Calculated properties

Crystal, Symmetry, System, Functional, Remark, Result
CdPd3O4, "Pm-3n, No. 223", r2SCAN lattice parameters and atomic positions, r2SCAN, "it has a gap, or nearly one, in some functional, so may be no metal", Sharvin conductance per unit area through the (001) plane 0.0718 ×10¹⁵ S/m²; Sharvin conductance per unit area through the (110) plane 0.0745 ×10¹⁵ S/m²; Sharvin conductance per unit area through the (111) plane 0.0754 ×10¹⁵ S/m²
Rh5Si3, "Pbam, No. 55", "after r2SCAN structural relaxation, unit cell with c < a < b", LAK, -, Sharvin conductance per unit area through the (111) plane 0.426 ×10¹⁵ S/m²
KGa, "Pnma, No. 62", "r²SCAN geometry, b < c < a setting", HSE06, "this method found a gap on its coarse mesh, which may be false", Sharvin conductance per unit area through the (001) plane 0.0496 ×10¹⁵ S/m²; Sharvin conductance per unit area through the (100) plane 0.0420 ×10¹⁵ S/m²; Sharvin conductance per unit area through the (010) plane 0.276 ×10¹⁵ S/m²; Sharvin conductance per unit area through the (110) plane 0.252 ×10¹⁵ S/m²; Sharvin conductance per unit area through the (101) plane 0.0500 ×10¹⁵ S/m²; Sharvin conductance per unit area through the (011) plane 0.227 ×10¹⁵ S/m²
Zr5AlPb3, "P63/mcm, No. 193", r2SCAN lattice parameters and atomic positions, PBEsol, -, Sharvin conductance per unit area through the (0001) plane 0.487 ×10¹⁵ S/m²; Sharvin conductance per unit area through the (10-10) plane 0.216 ×10¹⁵ S/m²; Sharvin conductance per unit area through the (11-20) plane 0.217 ×10¹⁵ S/m²; Sharvin conductance per unit area through the (10-11) plane 0.417 ×10¹⁵ S/m²
W2NiB2, "Immm, No. 71", "structure optimized with r2SCAN, axes chosen so that c > b > a", PBEsol, -, Sharvin conductance per unit area through the (001) plane 0.431 ×10¹⁵ S/m²; Sharvin conductance per unit area through the (100) plane 0.427 ×10¹⁵ S/m²; Sharvin conductance per unit area through the (010) plane 0.439 ×10¹⁵ S/m²; Sharvin conductance per unit area through the (110) plane 0.443 ×10¹⁵ S/m²; Sharvin conductance per unit area through the (101) plane 0.428 ×10¹⁵ S/m²; Sharvin conductance per unit area through the (011) plane 0.438 ×10¹⁵ S/m²
LuPdAl, "P-62m, No. 189", r2SCAN lattice parameters and atomic positions, r2SCAN+SOC, -, Sharvin conductance per unit area through the (0001) plane 0.738 ×10¹⁵ S/m²; Sharvin conductance per unit area through the (10-10) plane 0.431 ×10¹⁵ S/m²; Sharvin conductance per unit area through the (11-20) plane 0.437 ×10¹⁵ S/m²; Sharvin conductance per unit area through the (10-11) plane 0.732 ×10¹⁵ S/m²
Td-tantalum iridium telluride, -, "structure optimized with r2SCAN, axes chosen so that c > b > a", r2SCAN+SOC, "without dispersion, so weakly bound layers or chains may lie too far apart; its Fermi surface is small, so slight doping could change this greatly", Sharvin conductance per unit area through the (111) plane 0.0421 ×10¹⁵ S/m²
rock salt yttrium monosulfide, "Fm-3m, No. 225", -, PBEsol, not checked against measurements, "Sharvin conductance per unit area through the (001) plane 0.718 ×10¹⁵ S/m²; Sharvin conductance per unit area through the (110) plane 0.783 ×10¹⁵ S/m²; Sharvin conductance per unit area through the (111) plane 0.807 ×10¹⁵ S/m²; ballistic conductance per area, mean over all planes 0.772 ×10¹⁵ S/m²"
YNi4Si, "Cmmm, No. 65", axes labelled so that a is shorter than b, RPBE, not checked against measurements, Sharvin conductance per unit area through the (001) plane 0.659 ×10¹⁵ S/m²; Sharvin conductance per unit area through the (100) plane 0.561 ×10¹⁵ S/m²; Sharvin conductance per unit area through the (010) plane 0.706 ×10¹⁵ S/m²; Sharvin conductance per unit area through the (110) plane 0.591 ×10¹⁵ S/m²; Sharvin conductance per unit area through the (101) plane 0.626 ×10¹⁵ S/m²; Sharvin conductance per unit area through the (011) plane 0.694 ×10¹⁵ S/m²
ThCr2Si2-type ScCo2Si2, -, r2SCAN lattice parameters and atomic positions, LAK, -, Sharvin conductance per unit area through the (001) plane 0.625 ×10¹⁵ S/m²; Sharvin conductance per unit area through the (100) plane 0.452 ×10¹⁵ S/m²; Sharvin conductance per unit area through the (110) plane 0.434 ×10¹⁵ S/m²; Sharvin conductance per unit area through the (101) plane 0.478 ×10¹⁵ S/m²; Sharvin conductance per unit area through the (111) plane 0.458 ×10¹⁵ S/m²
Lu2ReC2, "Pnma, No. 62", "r2SCAN cell and atomic positions, with c > a > b", r2SCAN+SOC, -, Sharvin conductance per unit area through the (001) plane 0.227 ×10¹⁵ S/m²; Sharvin conductance per unit area through the (100) plane 0.283 ×10¹⁵ S/m²; Sharvin conductance per unit area through the (010) plane 0.301 ×10¹⁵ S/m²; Sharvin conductance per unit area through the (110) plane 0.311 ×10¹⁵ S/m²; Sharvin conductance per unit area through the (101) plane 0.259 ×10¹⁵ S/m²; Sharvin conductance per unit area through the (011) plane 0.310 ×10¹⁵ S/m²
C54-titanium disilicide, -, "structure optimized with r2SCAN, axes chosen so that c > b > a", LAK, -, Sharvin conductance per unit area through the (001) plane 0.538 ×10¹⁵ S/m²; Sharvin conductance per unit area through the (100) plane 0.675 ×10¹⁵ S/m²; Sharvin conductance per unit area through the (010) plane 0.597 ×10¹⁵ S/m²; Sharvin conductance per unit area through the (110) plane 0.659 ×10¹⁵ S/m²; Sharvin conductance per unit area through the (101) plane 0.647 ×10¹⁵ S/m²; Sharvin conductance per unit area through the (011) plane 0.615 ×10¹⁵ S/m²
L12 ScGa3, "Pm-3m, No. 221", r2SCAN lattice parameters and atomic positions, r2SCAN, -, Sharvin conductance per unit area through the (001) plane 0.817 ×10¹⁵ S/m²; Sharvin conductance per unit area through the (110) plane 0.814 ×10¹⁵ S/m²; Sharvin conductance per unit area through the (111) plane 0.796 ×10¹⁵ S/m²
rhodium monotelluride, "P63/mmc, No. 194", r2SCAN lattice parameters and atomic positions, PBEsol, -, Sharvin conductance per unit area through the (0001) plane 0.927 ×10¹⁵ S/m²; Sharvin conductance per unit area through the (10-10) plane 0.688 ×10¹⁵ S/m²; Sharvin conductance per unit area through the (11-20) plane 0.703 ×10¹⁵ S/m²; Sharvin conductance per unit area through the (10-11) plane 0.738 ×10¹⁵ S/m²
YPtIn, "P-62m, No. 189", r2SCAN lattice parameters and atomic positions, r2SCAN, -, Sharvin conductance per unit area through the (0001) plane 0.613 ×10¹⁵ S/m²; Sharvin conductance per unit area through the (10-10) plane 0.371 ×10¹⁵ S/m²; Sharvin conductance per unit area through the (11-20) plane 0.377 ×10¹⁵ S/m²; Sharvin conductance per unit area through the (10-11) plane 0.604 ×10¹⁵ S/m²
BaCd11, "I41/amd, No. 141", r2SCAN lattice parameters and atomic positions, HSE06, -, Sharvin conductance per unit area through the (001) plane 0.215 ×10¹⁵ S/m²; Sharvin conductance per unit area through the (100) plane 0.254 ×10¹⁵ S/m²; Sharvin conductance per unit area through the (110) plane 0.247 ×10¹⁵ S/m²; Sharvin conductance per unit area through the (101) plane 0.236 ×10¹⁵ S/m²; Sharvin conductance per unit area through the (111) plane 0.244 ×10¹⁵ S/m²
Zr5Sb4, "P63/mcm, No. 193", r2SCAN lattice parameters and atomic positions, r2SCAN+SOC, -, Sharvin conductance per unit area through the (0001) plane 0.477 ×10¹⁵ S/m²; Sharvin conductance per unit area through the (10-10) plane 0.299 ×10¹⁵ S/m²; Sharvin conductance per unit area through the (11-20) plane 0.302 ×10¹⁵ S/m²; Sharvin conductance per unit area through the (10-11) plane 0.435 ×10¹⁵ S/m²
LuPd2Ge, Pnma, "r2SCAN structure, axes c < b < a", PBEsol, -, Sharvin conductance per unit area through the (111) plane 0.230 ×10¹⁵ S/m²
Laves phase CsBi2, Fd-3m, r2SCAN structure, HSE06, "without dispersion, so weakly bound layers or chains may lie too far apart", Sharvin conductance per unit area through the (001) plane 0.477 ×10¹⁵ S/m²; Sharvin conductance per unit area through the (110) plane 0.485 ×10¹⁵ S/m²; Sharvin conductance per unit area through the (111) plane 0.434 ×10¹⁵ S/m²
AlTi4N3, "P63/mmc, No. 194", r2SCAN lattice parameters and atomic positions, r2SCAN, -, Sharvin conductance per unit area through the (0001) plane 0.134 ×10¹⁵ S/m²; Sharvin conductance per unit area through the (10-10) plane 0.137 ×10¹⁵ S/m²; Sharvin conductance per unit area through the (11-20) plane 0.138 ×10¹⁵ S/m²; Sharvin conductance per unit area through the (10-11) plane 0.138 ×10¹⁵ S/m²
YPd2Si2, "I4/mmm, No. 139", -, PBEsol, not checked against measurements, "Sharvin conductance per unit area through the (001) plane 0.841 ×10¹⁵ S/m²; Sharvin conductance per unit area through the (100) plane 0.580 ×10¹⁵ S/m²; Sharvin conductance per unit area through the (110) plane 0.561 ×10¹⁵ S/m²; Sharvin conductance per unit area through the (101) plane 0.643 ×10¹⁵ S/m²; Sharvin conductance per unit area through the (111) plane 0.590 ×10¹⁵ S/m²; ballistic conductance per area, mean over all planes 0.685 ×10¹⁵ S/m²"
copper diselenide, "Pa-3, No. 205", r2SCAN lattice parameters and atomic positions, r2SCAN, -, Sharvin conductance per unit area through the (001) plane 0.469 ×10¹⁵ S/m²; Sharvin conductance per unit area through the (110) plane 0.486 ×10¹⁵ S/m²; Sharvin conductance per unit area through the (111) plane 0.509 ×10¹⁵ S/m²
YZn5, "P6/mmm, No. 191", r2SCAN lattice parameters and atomic positions, r2SCAN, -, Sharvin conductance per unit area through the (0001) plane 0.506 ×10¹⁵ S/m²; Sharvin conductance per unit area through the (10-10) plane 0.496 ×10¹⁵ S/m²; Sharvin conductance per unit area through the (11-20) plane 0.515 ×10¹⁵ S/m²; Sharvin conductance per unit area through the (10-11) plane 0.560 ×10¹⁵ S/m²
Zr2NiAs2, P63/mmc, r2SCAN structure, r2SCAN+SOC, -, Sharvin conductance per unit area through the (0001) plane 0.158 ×10¹⁵ S/m²; Sharvin conductance per unit area through the (10-10) plane 0.158 ×10¹⁵ S/m²; Sharvin conductance per unit area through the (11-20) plane 0.156 ×10¹⁵ S/m²; Sharvin conductance per unit area through the (10-11) plane 0.160 ×10¹⁵ S/m²